{"compound": "reaction RuO(EtCp)* → Ru(EtCp)* + O* on Ru(10-15)", "method": "RPBE//rev-vdW-DF2", "remark": "this method puts whole depositions too far uphill", "reaction energy with each species adsorbed separately [eV]": -1.06}